CoU2S5 [C2/c, #15]; DFT (r2SCAN); volume 19.7 Å³ per atom
Ca2SnGe2 [P4/mbm, #127]; DFT (r2SCAN); formation energy -0.62 eV per atom
Rb2AgYF6 [I4/m, #87]; DFT (r2SCAN); volume 18.4 Å³ per atom
Bi3O2S3 [I4/mmm, #139]; r2SCAN+rVV10 (remark: or more); electron mass in the heaviest direction 50 mₑ; hole mass in the heaviest direction 50 mₑ
Li2MgPb3 [P-3m1]; DFT (r2SCAN); density 7.72 g/cm³; energy above competing phases 4 meV/atom; cohesive energy 2.47 eV/atom; states at Fermi level 0.31 per eV per atom
CsSiI3 [Pm-3m, #221]; r2SCAN+rVV10; calculated band gap 0.00 eV
Li2BAsO4 [Cc], gap: HSE06, wavelength: 589, thickness: 500; r2SCAN with independent particles and HSE06's gap, at 589 nm; refractive index at 589 nm, if that lies below the direct gap 1.63; birefringence at 589 nm, if that lies below the direct gap 0.109
CsBaLaF6 [I4mm]; r2SCAN, of the electrons alone, at long wavelengths; refractive index 1.522; birefringence 0.020
Pt2SbTe2 [R3m]; r2SCAN+rVV10; formation energy -0.39 eV per atom
MgTa2S4 [Imm2, #44]; DFT (r2SCAN); calculated Kane energy of the transition across the least direct gap 0.00 eV; calculated height of the onset of absorption above the band gap 1.30 eV
SiSeS [Pna2_1, #33]; r2SCAN+rVV10; volume 23.5 Å³ per atom
Li4Al4Si3 [Immm, #71]; DFT-PBEsol; net magnetic moment 0.00 μB per atom
SrPdAl2 [Cmcm, #63]; DFT (r2SCAN); width of the hyperbolic range of photon energy 0.00 eV; chroma C* 11; lightness L* 73; redness a* 10; yellowness b* 5; least plasma energy over polarisations 3.59 eV
YPt3H [R3m, #160]; DFT-PBEsol; calculated band gap 0.00 eV
AcAu2In [Fm-3m, #225]; DFT (r2SCAN); share of sunlight that a flat surface absorbs 29 %; plasmonic quality −ε1/ε2 at 633 nm 1.32; reflectance at 633 nm 73 %; transmittance of daylight through a film 10 nm thick 47 %
BaCu4S3 [Cmcm, #63]; hybrid DFT (HSE06); calculated least direct gap 1.91 eV